DFT results

PBE0 predicts that Al2InGaTeSe3 (Pm) (remark: doubtful: it includes the strain energy of another functional's geometry) has an enthalpy of mixing ΔH_mix from the R3m end members In3GaTeSe3 and Al3GaTeSe3 of -10.01 meV atom⁻¹.